Simulation summary

BaMg2S3 (space group Immm) was studied in GAM (remark: doubtful: it includes the strain energy of another functional's geometry), where its energy of formation equals -1.3 eV/atom. Within optB88-vdW, Mo4VSi10 (space group I4/mmm) (remark: doubtful: it includes the strain energy of another functional's geometry) is found to have an energy of formation of -0.3 eV/atom. Pt6Fe2V (space group Fmmm) was studied in DFT (PBEsol) (remark: doubtful), where its energy of formation equals -0.3 eV/atom. PdNb3S6 (space group R-3) was studied in PET-OMAD-S (machine-learned potential), where its energy of formation equals -1.0 eV/atom. Within BEEF-vdW, GaCoFe (space group I4mm) (remark: doubtful: it includes the strain energy of another functional's geometry) is found to have an energy of formation of -0.1 eV/atom. SnNi2Sb (space group Pbcm) was studied in r2SCAN+rVV10 (remark: doubtful: it includes the strain energy of another functional's geometry), where its energy of formation equals -0.3 eV/atom. MgSnPAs (space group Cc) was studied in DFT (PBEsol), where its energy of formation equals -0.3 eV/atom. Within SG4, TiZr5Si4 (space group P4/m) is found to have an energy of formation of -1.0 eV/atom. Within hybrid DFT (HSE06), IrPtGe2 (space group P21/m) (remark: doubtful: it includes the strain energy of another functional's geometry) is found to have an energy of formation of -0.6 eV/atom. Within SevenNet-0 (machine-learned potential), Ga2Ca3O6 (space group I4/mmm) is found to have an energy of formation of -2.5 eV/atom. Within DFT (PBEsol), CoFe7Mn2 (space group P1) is found to have an energy of formation of 0.0 eV/atom. Within PET-OMAD-S (machine-learned potential), RhSn4 (space group I41/acd) is found to have an energy of formation of -0.3 eV/atom.